Calculated properties

[DFT (PBE)] fluorite CdF2, (111)-oriented surface, film thickness 9.5 Å: electron affinity χ = 5.16 eV; vs experiment: CdF2 (fluorite, Fm-3m): electron affinity 4 eV (single crystal, photoemission yield)
[PBE0@PBE] Zn5S4Se (space group Imm2), (100) surface, 3.8 Å film: electron affinity χ = 2.62 eV
[DFT (PBE)] Al3In2GaSe6, two-dimensional structure (remark: doubtful): electron affinity χ = 3.70 eV
[DFT (PBE)] TiGeO4 (space group P-42_1m), (001)-oriented surface, film thickness 11.8 Å: electron affinity χ = 4.02 eV
[vdW-DF] 3R-WS2 (space group R3m), two-dimensional structure, 2L: electron affinity χ = 4.18 eV
[PW91] MgZnNF (space group P-6m2), (11-20)-oriented surface, film thickness 5.3 Å: electron affinity χ = 3.26 eV
[HSE06@PBE] w-BN, (11-20)-oriented surface, film thickness 6.4 Å: electron affinity χ = 2.30 eV; vs experiment: BN (cubic, F-43m): electron affinity -0.3 eV
[SCAN] Cd3Zn2Se4Te (space group Cm), (010)-oriented surface, film thickness 4.3 Å: electron affinity χ = 3.60 eV
[r2SCAN meta-GGA] ZrSiC2 (space group P3m1), (11-20)-oriented surface, film thickness 8.2 Å (remark: doubtful: the cells may differ in a second way, such as a distortion that only some of them made, so their differences needn't come from the stated change): electron affinity χ = 2.96 eV
[r2SCAN meta-GGA] K4ZnP2 (space group R-3m), (11-20)-oriented surface, film thickness 14.2 Å: electron affinity χ = 2.00 eV
[DFT (PBE)] BeGeAs2 (space group R3m), (11-20)-oriented surface, film thickness 7.7 Å: electron affinity χ = 4.68 eV
[revPBE] α-SnS (space group Pnma), (010) surface, 8.1 Å film: electron affinity χ = 3.89 eV; vs experiment: SnS (Pnma): electron affinity 3.65 eV (single crystal, 300 K, XPS and IPES)
[DFT (PBEsol)] CdTe, (110)-cut slab, ≈9 Å thick, Te → S substitution at the outermost Te sites: electron affinity χ = 4.55 eV
[BLYP+D3] InGaAlP3 (space group Imm2), (010)-oriented surface, film thickness 4.0 Å: electron affinity χ = 3.25 eV
[DFT (PBE)] SnGeSe4, two-dimensional structure: electron affinity χ = 5.45 eV
[PBEsol0] Bi2Te3 (space group R-3m), two-dimensional structure, 2L: electron affinity χ = 4.17 eV; vs experiment: Bi2Te3 (R-3m): electron affinity 5.2 eV
[HSE06@PBE] SnGeSi4 (space group Imm2), (100)-oriented surface, H-capped slab of thickness 6.0 Å: electron affinity χ = 3.14 eV
[r2SCAN meta-GGA] In4GaAs5 (space group Imm2), (100) surface, 8.6 Å film: electron affinity χ = 4.03 eV
[r2SCAN meta-GGA] Al2AsBi (space group R3m), (11-20) surface, 8.6 Å film: electron affinity χ = 3.93 eV
[HSE06@PBE] scotlandite (PbSO3), (010)-oriented surface, film thickness 5.3 Å: electron affinity χ = 2.56 eV
[DFT (PBEsol)] ScCu2AlO4 (space group C2/m), (010)-oriented surface, film thickness 4.5 Å: electron affinity χ = 2.57 eV
[DFT (PBE)] Sb4Te5S, sheet: electron affinity χ = 4.22 eV
[HSE06@PBE] Ga3Al2P5 (space group Cm), (010) surface, 3.8 Å film: electron affinity χ = 3.45 eV
[PBE+D3(BJ)] Bi2O3 (space group R-3c), (0001)-oriented surface, film thickness 6.9 Å: electron affinity χ = 1.84 eV